DFT results

CdBi4Sb4Se (space group R3m), in the CdIn4Sb4Se lattice
functional: rSCAN
N(E) within ~0.2 eV of E_F: 0.509 states/eV per atom

Ta3W (space group Pm-3n)
functional: GGA-PBEsol
N(E) within ~0.2 eV of E_F: 1.174 states/eV per atom

Hf2CN (space group P4/nmm)
functional: DFT-LDA
N(E) within ~0.2 eV of E_F: 0.196 states/eV per atom

MgTiRuIr (space group F-43m)
functional: r²SCAN
N(E) within ~0.2 eV of E_F: 0.646 states/eV per atom
average band velocity magnitude at E_F: 4.756 10⁵ m/s

Hf2SSe2Te (space group P3m1), +0.75% uniaxial strain along [11-20]
functional: r²SCAN+D3(BJ)
N(E) within ~0.2 eV of E_F: 0.168 states/eV per atom
strain-induced change in total energy: 0.469 meV per atom
applied uniaxial stress (σ > 0 for tension): 0.814 GPa

rock-salt ZnS (space group Fm-3m)
functional: DFT-LDA
N(E) within ~0.2 eV of E_F: 0.232 states/eV per atom
average band velocity magnitude at E_F: 4.120 10⁵ m/s

Ti3Mo5 (space group C2)
functional: r²SCAN
N(E) within ~0.2 eV of E_F: 0.890 states/eV per atom

MgSc3C (space group Pm-3m)
functional: vdW-DF-cx
N(E) within ~0.2 eV of E_F: 1.274 states/eV per atom

TaW3Rh2 (space group Cmmm)
functional: GGA-PBEsol
N(E) within ~0.2 eV of E_F: 0.530 states/eV per atom
Hill shear modulus: 65.87 GPa
aggregate Young's modulus Y (VRH): 184.0 GPa
unscreened plasma energy averaged over polarisation directions: 6.093 eV
ρ × λ (directional average): 9.033 10⁻¹⁶ Ω m²
ν (Hill average): 0.397

Ti3Zr (space group P-6m2), in the Sc3Zr lattice
functional: DFT-LDA
N(E) within ~0.2 eV of E_F: 1.484 states/eV per atom
average band velocity magnitude at E_F: 1.952 10⁵ m/s

TiSTe (space group R-3m)
functional: rVV10
N(E) within ~0.2 eV of E_F: 0.499 states/eV per atom
Hill shear modulus: 17.80 GPa
aggregate Young's modulus Y (VRH): 45.43 GPa
elastic stiffness c11: 90.83 GPa
elastic stiffness c12: 26.77 GPa
elastic stiffness c13: 13.30 GPa

AgCuIn4 (space group P4/mmm)
functional: WC
N(E) within ~0.2 eV of E_F: 0.356 states/eV per atom

Ti4IrAg (space group P4/mmm), at 4 GPa
functional: PBEsol+SOC
N(E) within ~0.2 eV of E_F: 0.536 states/eV per atom

LaRhPt (space group Imma)
functional: HSE12s
N(E) within ~0.2 eV of E_F: 0.583 states/eV per atom

2H-tantalum(IV) sulfide (space group P6_3/mmc), -1.5% uniaxial strain parallel to [1-100]
functional: r²SCAN-L
N(E) within ~0.2 eV of E_F: 0.784 states/eV per atom

Ga2SnTe4 (space group C2/m), in the Ga2GeTe4 lattice
functional: HSE
remark: doubtful: this method may have relaxed the cell to another structure than the given one
N(E) within ~0.2 eV of E_F: 0.154 states/eV per atom

BaNi2P2 (space group I4/mmm), ε_biax = +2.4% in the (001) plane
functional: PBEsol+SOC
N(E) within ~0.2 eV of E_F: 0.709 states/eV per atom

ScW5 (space group Cmmm)
functional: vdW-DF-cx
N(E) within ~0.2 eV of E_F: 0.634 states/eV per atom

Zr2PtCuAl4 (space group Amm2)
functional: HSE
N(E) within ~0.2 eV of E_F: 0.359 states/eV per atom

MoIr (space group P4/mmm)
functional: HSE
N(E) within ~0.2 eV of E_F: 0.359 states/eV per atom
average band velocity magnitude at E_F: 9.724 10⁵ m/s

PbTaO3 (space group Pm-3m)
functional: DFT-LDA
N(E) within ~0.2 eV of E_F: 0.410 states/eV per atom

Sc3AgAl3Ge2 (space group P-62m)
functional: HSE
N(E) within ~0.2 eV of E_F: 0.429 states/eV per atom

GaBiS4 (space group Cmmm)
functional: DFT-LDA
N(E) within ~0.2 eV of E_F: 0.651 states/eV per atom

Zr2CuAs4 (space group P-4m2), ε_biax = +1.5% in the (001) plane
functional: HISS
N(E) within ~0.2 eV of E_F: 0.148 states/eV per atom
strain-induced change in total energy: 5.207 meV per atom
average in-plane stress (tensile positive): 2.986 GPa

In5N2PAs2 (space group R3m), ε_biax = +2.4% in the (0001) plane
functional: HSE
N(E) within ~0.2 eV of E_F: 0.058 states/eV per atom
strain-induced change in total energy: 10.44 meV per atom
average in-plane stress (tensile positive): 3.071 GPa

Nb4Al3 (space group P6/mmm)
functional: GGA-PBEsol
N(E) within ~0.2 eV of E_F: 0.948 states/eV per atom

W3Hg (space group Pm-3n), in the Ta3Hg lattice
functional: HSE
N(E) within ~0.2 eV of E_F: 0.232 states/eV per atom

MgIr3 (space group Imm2)
functional: r²SCAN
N(E) within ~0.2 eV of E_F: 0.445 states/eV per atom
average band velocity magnitude at E_F: 5.830 10⁵ m/s

CdAgPt2In2 (space group P-4m2)
functional: vdW-DF-cx
N(E) within ~0.2 eV of E_F: 0.439 states/eV per atom

MgNiAgIn (space group F-43m)
functional: MS-B86bl
N(E) within ~0.2 eV of E_F: 0.389 states/eV per atom
average band velocity magnitude at E_F: 8.742 10⁵ m/s

Gd5In (space group P4/mmm)
functional: HISS
remark: doubtful: it relaxed to a cell whose proportions differ from the given one's by over 8%
N(E) within ~0.2 eV of E_F: 0.648 states/eV per atom
DOS spin polarization near E_F: 18.01 %
highest spin moment of any atom: 7.912 Bohr magnetons

Os3As2 (space group P-3m1), under +4.5% shear between [0001] and [11-20]
functional: WC
N(E) within ~0.2 eV of E_F: 0.691 states/eV per atom